Computed values

Formula, Case, Functional, Remark, Segregation energy from the same sort of site in bulk RuAl (negative if bound) at the most stable site [eV]
Cl substituting for Ru at the Σ7 (321)[-111] symmetric tilt grain boundary in CsCl-type RuAl, 1.0 solute atoms per nm², RPBE, not checked against measurements, -1.56